Computed values

Gd2S3-type yttrium sesquioxide, O interstitial, at the defect's most favorable μ limit by r2SCAN with HSE06 band edges (remark: further charges may be stable) => ΔHf (EF = E_VBM + Eg/2) 1.65 eV
Sb2S6O21 (P-1, #2), O vacancy, most favourable growth environment for this defect, position 2i, (x, y, z) = (0.38, 0.09, 0.09) by r2SCAN+rVV10 with HSE06 band edges (remark: further charges may be stable) => ΔHf (EF = E_VBM + Eg/2) 0.84 eV
CdYCsSe3 (Cmcm, #63), F replacing Se, 8f position, fractional coordinates 0, 0.38, 0.54, synthesis conditions most favouring the defect by r2SCAN+rVV10 with HSE06 band edges (remark: further charges may be stable) => ΔHf (EF = E_VBM + Eg/2) 1.50 eV
double perovskite ScSr2SbO6 (P2_1/c, #14), N replacing O, 4e site at (0.31, 0.23, 0.03), most favorable growth conditions for the defect by r2SCAN with HSE06 band edges => ΔHf (EF = E_VBM + Eg/2) 2.51 eV
stannite-type copper magnesium tin sulfide, antisite Cu on the Mg sublattice, at the defect's most favorable μ limit by r2SCAN with HSE06 band edges => ΔHf (EF = E_VBM + Eg/2) 0.20 eV
V2O9Se2 (P2_1/c, #14), O vacancy, 4e site at (0.06, 0.54, 0.84), most favorable growth conditions for the defect by r2SCAN+rVV10 with HSE06 band edges (remark: further charges may be stable) => ΔHf (EF = E_VBM + Eg/2) 0.76 eV
AgNiSbS3 (P212121), F on S's site, site 4a at 0.16 0.12 0.91, in the growth that favours it most by r2SCAN with HSE06 band edges => ΔHf (EF = E_VBM + Eg/2) 1.09 eV
Y3LuO6 (C2, #5), antisite Y on the Lu sublattice, lattice site 2a (0 0 0), growth environment most favourable for its incorporation by r2SCAN with HSE06 band edges (remark: further charges may be stable) => ΔHf (EF = E_VBM + Eg/2) -0.09 eV
indium sesquitelluride (In2Te3) (I4_1md, #109), Te interstitial, at the defect's most favorable μ limit by r2SCAN+rVV10 with HSE06 band edges (remark: further charges may be stable) => ΔHf (EF = E_VBM + Eg/2) 0.31 eV
orthorhombic Ca3AsN, Ca vacancy, defect on 8d at 0.22, 0.02, 0.72, under the growth conditions where it forms most easily by r2SCAN with HSE06 band edges (remark: further charges may be stable) => ΔHf (EF = E_VBM + Eg/2) 1.35 eV
cubic trimagnesium diphosphide, S replacing P, defect on 24d at 0.27, 0, 0.25, under the growth conditions where it forms most easily by r2SCAN with HSE06 band edges => ΔHf (EF = E_VBM + Eg/2) -0.16 eV
BaAsF7 (P-1, #2), Y replacing Ba, at the defect's most favorable μ limit by r2SCAN with HSE06 band edges => ΔHf (EF = E_VBM + Eg/2) 1.01 eV
SnBa3TeS4 (Cmcm, #63), antisite S on the Te sublattice, at the defect's most favorable μ limit by r2SCAN+rVV10 with HSE06 band edges => ΔHf (EF = E_VBM + Eg/2) 0.31 eV
Ag2La2O2TeSe (P4mm, #99), F replacing Se, at the defect's most favorable μ limit by r2SCAN with HSE06 band edges => ΔHf (EF = E_VBM + Eg/2) 2.19 eV
C14H14BrNO5 (P21), C vacancy, site 2a at 0.17 0.65 0.69, in equilibrium with the phases into which the crystal would decompose by r2SCAN+rVV10 with HSE06 band edges => ΔHf (EF = E_VBM + Eg/2) 0.79 eV
4H-carborundum, interstitial Ar atom, at the defect's most favorable μ limit by r2SCAN with HSE06 band edges => ΔHf (EF = E_VBM + Eg/2) 14.63 eV
LaSb3Te6 (P2_1/m, #11), Zr replacing La, at the defect's most favorable μ limit by r2SCAN+rVV10 with HSE06 band edges => ΔHf (EF = E_VBM + Eg/2) 0.68 eV
cubic scandium sesquioxide, Mg replacing Sc, defect on 24d at 0.29, 0, 0.25, under the growth conditions where it forms most easily by r2SCAN with HSE06 band edges => ΔHf (EF = E_VBM + Eg/2) -0.03 eV
Ga2CuAsS2 (I-4m2, #119), Cu vacancy, at the defect's most favorable μ limit by r2SCAN with HSE06 band edges => ΔHf (EF = E_VBM + Eg/2) 0.32 eV
AlZn2AgTe4 (I-42m, #121), Li replacing Zn, at the defect's most favorable μ limit by r2SCAN+rVV10 with HSE06 band edges => ΔHf (EF = E_VBM + Eg/2) -0.17 eV
MgCdTe2 (P-4m2), Cd on Te's site, in the growth that favours it most by r2SCAN+rVV10 with HSE06 band edges (remark: further charges may be stable) => ΔHf (EF = E_VBM + Eg/2) 2.60 eV
CuScSb2S5 (Cmc21), Mg on Cu's site, in the growth that favours it most by r2SCAN+rVV10 with HSE06 band edges => ΔHf (EF = E_VBM + Eg/2) 0.83 eV
InAlN2 (Pmc21), interstitial H, in the growth that favours it most by r2SCAN with HSE06 band edges => ΔHf (EF = E_VBM + Eg/2) 0.88 eV
platinous sulfide (PtS) (P4_2/m, #84), As replacing S, at the defect's most favorable μ limit by r2SCAN with HSE06 band edges (remark: further charges may be stable) => ΔHf (EF = E_VBM + Eg/2) 1.02 eV
monoclinic Cu2SiS3 (Cc), P on Si's site, in the growth that favours it most by r2SCAN with HSE06 band edges => ΔHf (EF = E_VBM + Eg/2) 2.19 eV
ordered In0.75Al0.25As (P-43m, #215), antisite As on the In sublattice, at the defect's most favorable μ limit by r2SCAN+rVV10 with HSE06 band edges => ΔHf (EF = E_VBM + Eg/2) 1.26 eV
α-titanium nitride bromide, N vacancy, in equilibrium with the competing phases the host would decompose into by r2SCAN+rVV10 with HSE06 band edges (remark: further charges may be stable) => ΔHf (EF = E_VBM + Eg/2) 0.15 eV
stannic iodate (Sn(IO3)4) (P-1, #2), Ga replacing Sn, in equilibrium with the competing phases the host would decompose into by r2SCAN+rVV10 with HSE06 band edges => ΔHf (EF = E_VBM + Eg/2) 0.15 eV
Be2SeS (I-42d), Al on Be's site, in the growth that favours it most by r2SCAN with HSE06 band edges => ΔHf (EF = E_VBM + Eg/2) 0.24 eV
Bi2SrO4 (C2/m, #12), Cl replacing O, most favourable growth environment for this defect, position 4i, (x, y, z) = (0.21, 0, 0.85) by r2SCAN+rVV10 with HSE06 band edges (remark: further charges may be stable) => ΔHf (EF = E_VBM + Eg/2) 1.29 eV
K2LiAlH6 (R-3m), Si on Al's site, site 3b at 0 0 0.5, in equilibrium with the phases into which the crystal would decompose by r2SCAN with HSE06 band edges => ΔHf (EF = E_VBM + Eg/2) 1.10 eV
α-bismuth sesquioxide (P2_1/c, #14), F replacing O, 4e site at (0.28, 0.2, 0.21), most favorable growth conditions for the defect by r2SCAN with HSE06 band edges => ΔHf (EF = E_VBM + Eg/2) 0.00 eV